{"compound": "orthorhombic Ac2RhSi3", "space_group": "Fmmm", "method": "r2SCAN", "real dielectric function ε1(633 nm)": 11, "Im(ε) at 633 nm": 18}
{"compound": "tetragonal Ni5ZnAl2", "space_group": "I4/mmm", "method": "r2SCAN", "real dielectric function ε1(633 nm)": -5.7, "Im(ε) at 633 nm": 18}
{"compound": "orthorhombic Mg6Pt2In", "space_group": "Immm", "method": "r2SCAN", "real dielectric function ε1(633 nm)": -20, "Im(ε) at 633 nm": 16}
{"compound": "monoclinic Y2Ni7Zn3", "space_group": "P2/m", "method": "r2SCAN", "real dielectric function ε1(633 nm)": -6.6, "Im(ε) at 633 nm": 20}
{"compound": "MnCo5Al4", "space_group": "P4/mmm", "method": "r2SCAN", "real dielectric function ε1(633 nm)": 2.3, "Im(ε) at 633 nm": 15}
{"compound": "tetragonal ScRhIn4Ga", "space_group": "P4/mmm", "method": "r2SCAN", "real dielectric function ε1(633 nm)": -5.1, "Im(ε) at 633 nm": 25}
{"compound": "tetragonal SmNi2Sb2", "space_group": "P4/nmm", "method": "r2SCAN", "real dielectric function ε1(633 nm)": 0.06, "Im(ε) at 633 nm": 19}
{"compound": "tetragonal Sr2AgAu3Bi4", "space_group": "P-4m2", "method": "r2SCAN+rVV10", "real dielectric function ε1(633 nm)": 2.7, "Im(ε) at 633 nm": 21}
{"compound": "tetragonal Cu2PdAlSe4", "space_group": "I-42m", "method": "r2SCAN", "real dielectric function ε1(633 nm)": -2.7, "Im(ε) at 633 nm": 1.9}
{"compound": "orthorhombic Y5ZrRh6", "space_group": "Immm", "method": "r2SCAN", "real dielectric function ε1(633 nm)": -3.6, "Im(ε) at 633 nm": 10}
{"compound": "RuIrZn6", "space_group": "Pmm2", "method": "r2SCAN", "real dielectric function ε1(633 nm)": 0.20, "Im(ε) at 633 nm": 23}
{"compound": "orthorhombic ordered CaGa1.5Al2.5", "space_group": "Ibam", "method": "r2SCAN", "real dielectric function ε1(633 nm)": 8.6, "Im(ε) at 633 nm": 32}
{"compound": "Fe4CoGa", "space_group": "P4/mmm", "method": "r2SCAN", "real dielectric function ε1(633 nm)": -2.0, "Im(ε) at 633 nm": 19}
{"compound": "tetragonal ordered Cu3Ge0.25Si0.75", "space_group": "P4/mmm", "method": "r2SCAN", "real dielectric function ε1(633 nm)": -20, "Im(ε) at 633 nm": 8.9}
{"compound": "hexagonal La2Ni", "space_group": "P-62m", "method": "r2SCAN", "real dielectric function ε1(633 nm)": -0.07, "Im(ε) at 633 nm": 23}
{"compound": "trigonal ordered TiSb0.5As0.25P0.25", "space_group": "P-3m1", "method": "r2SCAN", "real dielectric function ε1(633 nm)": 5.5, "Im(ε) at 633 nm": 15}
{"compound": "Ba2SnAs2", "space_group": "P4/mbm", "method": "r2SCAN+rVV10", "real dielectric function ε1(633 nm)": 7.9, "Im(ε) at 633 nm": 14}
{"compound": "cubic RhPt7", "space_group": "Fm-3m", "method": "r2SCAN", "real dielectric function ε1(633 nm)": -24, "Im(ε) at 633 nm": 24}
{"compound": "rhombohedral BaPdPt2Ga4", "space_group": "R-3m", "method": "r2SCAN", "real dielectric function ε1(633 nm)": -10, "Im(ε) at 633 nm": 15}
{"compound": "tetragonal Y2MnGaC", "space_group": "P4/mmm", "method": "r2SCAN", "real dielectric function ε1(633 nm)": 5.0, "Im(ε) at 633 nm": 17}
{"compound": "Ag6Al5", "space_group": "Cm", "method": "r2SCAN", "real dielectric function ε1(633 nm)": -23, "Im(ε) at 633 nm": 21}
{"compound": "orthorhombic BaPdAl", "space_group": "Pbcm", "method": "r2SCAN", "real dielectric function ε1(633 nm)": -4.7, "Im(ε) at 633 nm": 19}
{"compound": "hexagonal YPd4Ga6", "space_group": "P-6m2", "method": "r2SCAN", "real dielectric function ε1(633 nm)": -13, "Im(ε) at 633 nm": 17}
{"compound": "orthorhombic CaAg6Al6", "space_group": "Immm", "method": "r2SCAN", "real dielectric function ε1(633 nm)": -14, "Im(ε) at 633 nm": 22}
{"compound": "Sc12Pt6Bi", "space_group": "Im-3", "method": "r2SCAN", "real dielectric function ε1(633 nm)": 1.1, "Im(ε) at 633 nm": 17}
{"compound": "Sc4CCl6", "space_group": "Pbam", "method": "r2SCAN", "real dielectric function ε1(633 nm)": 7.2, "Im(ε) at 633 nm": 5.1}
{"compound": "monoclinic Hf2Al6Ge", "space_group": "C2/m", "method": "r2SCAN", "real dielectric function ε1(633 nm)": -2.4, "Im(ε) at 633 nm": 32}
{"compound": "cubic Ce6Mg23C", "space_group": "Fm-3m", "method": "r2SCAN", "real dielectric function ε1(633 nm)": -10, "Im(ε) at 633 nm": 18}
{"compound": "tetragonal CaY2CSb", "space_group": "P4/mmm", "method": "r2SCAN", "real dielectric function ε1(633 nm)": 4.0, "Im(ε) at 633 nm": 7.6}
{"compound": "cubic ScHfIrPd", "space_group": "F-43m", "method": "r2SCAN", "real dielectric function ε1(633 nm)": -6.1, "Im(ε) at 633 nm": 9.1}
{"compound": "tetragonal Ag5Al4", "space_group": "I4/mmm", "method": "r2SCAN", "real dielectric function ε1(633 nm)": -18, "Im(ε) at 633 nm": 17}
{"compound": "TiCu2Zn", "space_group": "P4/mmm", "method": "r2SCAN", "real dielectric function ε1(633 nm)": -2.7, "Im(ε) at 633 nm": 9.1}